First-principles data

Calculations on the reaction GeH3SiH3(g) → GeH3* + SiH3* (dissociative adsorption) at two bonded surface atoms (bare Ge and bare Ge) on otherwise H-covered Ge(110) (1.36 nm² cell) with r2SCAN+rVV10 (remark: not checked against measurements) yield an adsorption energy before reaction (negative if bound) of -0.44 eV and a reaction energy (from the separated reactants to the product, at the best site found) of -1.99 eV. Calculations on the reaction O-H* + Zr(NMe2)4 → O-Zr(NMe2)3* + HNMe2 (first ligand exchange) on amorphous HfO2 surface with an OH density of 6.7 nm⁻² (1.19 nm² cell) with ωB97M-V//r2SCAN+rVV10 (remark: not checked against measurements; one patch of a glass that a learned potential made) yield an adsorption energy before reaction (negative if bound) of -2.25 eV, a reaction energy (from the separated reactants to the separated products) of -2.03 eV, a reaction energy (from the separated reactants to the separated products, at the best site found) of -2.50 eV, a reaction energy (from the separated reactants to the adsorbed products, before desorption) of -2.92 eV and a desorption energy of the gaseous product of 0.88 eV.